Computed values

single I-for-Si substitution 4.5 Å deep in the Mo/Si-terminated (110) slab of tetragonal MoSi₂ / RPBE on rescaled rev-vdW-DF2 geometries (remark: the same calculation in rev-vdW-DF2 missed its lab check on pure metals) / substitution energy of I for Si (I referenced to gas-phase HI minus ½ H₂, Si to solid Si): 5.09 eV
amorphous indium gallium zinc oxide with an atomic ratio of In:Ga:Zn = 3:2:1, O atom (bonded to 2 In and 1 Ga; 3.46 Å from the defect) at interstitial H (charge -1; as a hydroxyl; nearest metals Ga at 2.3 Å, In at 2.3 Å, In at 2.6 Å, In at 2.9 Å and Ga at 2.9 Å) / LAK on r2SCAN geometries (remark: such values missed their lab check; a learned potential made the glass; it may ionize in a larger cell; metals trap two of the electrons, and in HSE06 such forms are almost never as stable as charge +1) / ¹⁷O QCC (C_Q): 4.49 MHz
A-lanthana, Ni_La defect, charge 0, spin 3/2, about C3v symmetry, nucleus: La with 7 O at 2.36 to 2.77 Å, 3.93 Å from the atom with the most spin, mean of 6 alike / r2SCAN on HSE06 geometries (remark: hardly checked against measurements for such a metal; the isotropic part lacks core polarization) / A_iso(¹³⁹La): 8.03 MHz / lanthanum-139 axial hyperfine parameter b (with A∥ = a + 2b): 1.60 MHz
amorphous indium zinc oxide with an atomic In:Zn ratio of 5:1, O atom (bonded to 3 In and 1 Zn; 2.59 Å from the defect) at an O vacancy holding one H (charge +1; as H on metal; the missing O was bonded to 2 In and 1 Zn; nearest metals Zn at 1.9 Å, In at 2.2 Å, In at 2.6 Å, Zn at 2.7 Å and In at 3.3 Å) / HSE06 on r2SCAN geometries (remark: such values missed their lab check; a learned potential made the glass; includes a lasting rearrangement of the glass; the sign means little, as η is near 1) / ¹⁷O QCC (C_Q): -0.72 MHz